{"compound": "asymmetric Σ17 61.9° (1 -5 5)/(-7 -1 1) GB in fluorite-type CoSi2 with interstitial O", "system": "position 2 in the MLIP stability order of 77 sites (most stable = 1), coverage of 0.99 solute atoms per nm²", "method": "r²SCAN + Landauer transport", "remark": "this method missed its lab check on pure metals' clean boundaries; may depend on the cell's size; may not be converged", "solute contribution to the specific grain boundary resistance [fΩ m²]": 0.22, "specific resistance [fΩ m²]": 3.19, "mean electron reflectance with the (1 -5 5) grain as the incident side [%]": 71.9, "mean electron reflectance with the (-7 -1 1) grain as the incident side [%]": 71.6, "ballistic Landauer conductance per unit area [×10¹⁵ S/m²]": 0.2251}
{"compound": "Si at the Σ5 (310)[001] symmetric tilt boundary in body-centred cubic Mo", "system": "taking the place of molybdenum atoms, 1.27 solute atoms per square nanometre", "method": "r²SCAN + Landauer transport", "remark": "this method missed its lab check on pure metals' clean boundaries", "solute contribution to the specific grain boundary resistance [fΩ m²]": 0.104, "specific resistance [fΩ m²]": 0.771, "mean probability of electron backscattering at the interface [%]": 48.6, "ballistic Landauer conductance per unit area [×10¹⁵ S/m²]": 0.6305}